Computed values

## InSb (P4/nmm)
r2SCAN+rVV10 results
net moment: 0.00 μB/atom

## YHf3(221) (Pm-3m)
r2SCAN meta-GGA results
work function: 3.43 eV

## PtIr7N16(010) (P1)
r2SCAN meta-GGA results
surface energy: 1.03 J/m2

## LaZn11(100) (I41/amd)
r2SCAN meta-GGA results
surface energy: 1.19 J/m2

## MgZr2N (R-3m)
r2SCAN meta-GGA results
elongation of the equilibrium shape: 1
flatness of the equilibrium shape: 1.15
mean surface energy of the equilibrium shape: 1.454 J/m²
formation energy of a 5 nm particle: -0.759 eV per atom
sphericity of the equilibrium shape: 0.92

## Cu3MgFe2O8 (C2/m)
r2SCAN+U results
energy of formation: -1.35 eV/atom

## AgCd2GaSe2S2 (Cm)
r2SCAN+rVV10 results
binding energy of a hydrogen-like donor: 17.6 meV
orbital radius of a hydrogen-like donor: 37.7 Å
static permittivity that screens a point charge: 10.8

## LuScO2 (R-3m), (01-12) surface
r2SCAN+rVV10 results
surface energy: 1.14 J/m2